Computed values

formula  symmetry  case  functional  remark  net spin moment of the cell [μB]  largest spin moment on one atom [μB]
hexagonal gallium phosphide  -  point defect V(P)^{0}, periodic cell with 36 atoms  DFT-PBE  doubtful  0.331  0.033
ordered Sn1.5GeSi0.5N4  Imm2  point defect Ga(Ge), substituted fraction x = 1/4  DFT-PBE  doubtful  0.246  0.036
potassium tin chloride (KSn2Cl5)  Fmmm  point defect V(Cl)^{0} (4-fold site), periodic cell with 32 atoms  DFT-r2SCAN  doubtful: the cell's symmetry or starting geometry may have kept it from a lower structure  1  0.068
lanthanum silver fluoride (LaAgF4)  R-3m  point defect V(Ag)^{0}, periodic cell with 24 atoms  HSE06@PBE  doubtful  1  0.227
Cu2O  Pn-3m  Cd substituting for Cu, 1 in 16  DFT-PBEsol  doubtful  0.185  0.011
InAlPAs  R3m  neutral As interstitial, under -1.5% of biaxial strain in the (0001) plane (on the ordered crystal's own axes), 28-atom cell  PBE+D3(BJ)  doubtful: the moment doesn't fit the electron count, so bands are partly filled on this k-mesh  0.756  0.104
BiBr3  C2/m  Sn substituting for Bi, 1 in 8  r²SCAN+D3(BJ)  -  0.999  0.279
Ba2TiO4 (barium orthotitanate)  I4/mmm  point defect V(Ba)^{0}, periodic cell with 35 atoms  DFT-PBE  -  2  0.147
ScAl5N6  C2/m  S substituting for N (site 2 of 2), 1 in 18  DFT-r2SCAN  doubtful  0.257  0.076
rubidium tin oxide (Rb2Sn2O3)  R-3m  point defect V(Rb)^{0} (site 2 of 2), periodic cell with 28 atoms  DFT-PBEsol  doubtful: the moment doesn't fit the electron count, so bands are partly filled on this k-mesh  0.748  0.039
Tl3ClBr2  P-6m2  point defect Se(Br), substituted fraction x = 1/8  DFT-PBEsol  doubtful: the moment doesn't fit the electron count, so bands are partly filled on this k-mesh  0.668  0.163
SiSe2 (silicon diselenide)  P21/c  point defect Cl(Se) (site 1 of 4), 3.12% Cl substitution  PBE+D3(BJ)  -  1.001  0.227